According to r²SCAN with spin–orbit coupling, BaMgBe2Cl8 [No. 148] has an energy separation of the spin-split valence bands of 0.00 meV, a spin-splitting parameter α of the valence band of 0.00 eV Å, a conduction-band spin splitting of 0.00 meV and a coefficient α of the linear-in-k spin splitting in the conduction band of 0.00 eV Å.

At the r²SCAN with spin–orbit coupling level, PbZrCl6 [No. 12] shows an energy separation of the spin-split valence bands of 0.00 meV, a spin-splitting parameter α of the valence band of 0.00 eV Å, a conduction-band spin splitting of 0.00 meV and a coefficient α of the linear-in-k spin splitting in the conduction band of 0.00 eV Å.

According to r²SCAN with spin–orbit coupling, Cs2Sr3Br8 [No. 12] has an energy separation of the spin-split valence bands of 0.00 meV, a spin-splitting parameter α of the valence band of 0.00 eV Å, a conduction-band spin splitting of 0.00 meV and a coefficient α of the linear-in-k spin splitting in the conduction band of 0.00 eV Å.

At the r²SCAN with spin–orbit coupling level, Sr3TiNb4O15 [No. 7] shows an energy separation of the spin-split valence bands of 0.00 meV and a conduction-band spin splitting of 0.00 meV.

According to r²SCAN with spin–orbit coupling, AgGaS2 [Pna21] has an energy separation of the spin-split valence bands of 6 meV, a spin-splitting parameter α of the valence band of 0.09 eV Å and a conduction-band spin splitting of 0.00 meV.

At the r²SCAN with spin–orbit coupling level, Sc2Br2Cl [No. 12] shows an energy separation of the spin-split valence bands of 0.00 meV, a spin-splitting parameter α of the valence band of 0.00 eV Å, a conduction-band spin splitting of 0.00 meV and a coefficient α of the linear-in-k spin splitting in the conduction band of 0.00 eV Å.

According to r²SCAN with spin–orbit coupling, Ca11(CN2)2N6 [No. 136] has an energy separation of the spin-split valence bands of 0.00 meV, a spin-splitting parameter α of the valence band of 0.00 eV Å, a conduction-band spin splitting of 0.00 meV and a coefficient α of the linear-in-k spin splitting in the conduction band of 0.00 eV Å.

According to r²SCAN with spin–orbit coupling, K2CdZr(C2O4)4·8H2O [No. 82] has an energy separation of the spin-split valence bands of 0.00 meV and a conduction-band spin splitting of 0.00 meV.

At the r²SCAN with spin–orbit coupling level, Cd2Ti3O8 [No. 12] shows an energy separation of the spin-split valence bands of 0.00 meV, a spin-splitting parameter α of the valence band of 0.00 eV Å, a conduction-band spin splitting of 0.00 meV and a coefficient α of the linear-in-k spin splitting in the conduction band of 0.00 eV Å.

According to r²SCAN with spin–orbit coupling, KInGe2O6 [C2/c] has an energy separation of the spin-split valence bands of 0.00 meV, a spin-splitting parameter α of the valence band of 0.00 eV Å, a conduction-band spin splitting of 0.00 meV and a coefficient α of the linear-in-k spin splitting in the conduction band of 0.00 eV Å.

According to r²SCAN with spin–orbit coupling, YBiCl6 [No. 5] has an energy separation of the spin-split valence bands of 15 meV and a conduction-band spin splitting of 120 meV.

According to r²SCAN with spin–orbit coupling, Na3PaF8 [No. 221] has an energy separation of the spin-split valence bands of 0.00 meV, a spin-splitting parameter α of the valence band of 0.00 eV Å, a conduction-band spin splitting of 0.00 meV and a coefficient α of the linear-in-k spin splitting in the conduction band of 0.00 eV Å.